Computed values

When the (001) surface of V₁₁Fe (Immm) (12.4 Å thick) is calculated with r2SCAN+rVV10, the density of states N(E) averaged over approximately EF ± 0.2 eV is 1.273 states/eV per atom.
When the (100) surface of SrZnRhSn₂ (P4/nmm) (6.9 Å thick) is calculated with r2SCAN meta-GGA (remark: doubtful), the density of states N(E) averaged over approximately EF ± 0.2 eV is 0.515 states/eV per atom.
We ran HSE06 hybrid DFT on the (001) surface of SrNi₄P₂ (P4₂/mnm) (5.2 Å thick) (remark: doubtful) and found that its density of states N(E) averaged over approximately EF ± 0.2 eV is 0.357 states/eV per atom.
In experiments on UPS (P4/nmm), the ordered moment is 1.6 μB (ZrSiS type, for U). We ran LDA+SOC on UPS (P4/nmm) and found that its density of states N(E) averaged over approximately EF ± 0.2 eV is 1.764 states/eV per atom, its maximum spin magnetic moment on a single atom is 0.486 Bohr magnetons and its max. abs. orbital moment on a single atom is 0.482 Bohr magnetons.
We ran HSE06 hybrid DFT on LiCaSn (P-6m2) and found that its density of states N(E) averaged over approximately EF ± 0.2 eV is 0.281 states/eV per atom.
When TaCo₃ (I4/mmm) is calculated with DFT (PBEsol), the density of states N(E) averaged over approximately EF ± 0.2 eV is 1.232 states/eV per atom.
We ran MS0 on the (100) surface of lanthanum cobalt oxyphosphide (P4/nmm) (9.7 Å thick) and found that its density of states N(E) averaged over approximately EF ± 0.2 eV is 0.160 states/eV per atom, its spin polarisation near the Fermi level is 0.67 % and its maximum spin magnetic moment on a single atom is 0.615 Bohr magnetons.
When the (110) surface of BaCd (Pm-3m) (14.7 Å thick) is calculated with DFT (PBEsol), the density of states N(E) averaged over approximately EF ± 0.2 eV is 0.811 states/eV per atom.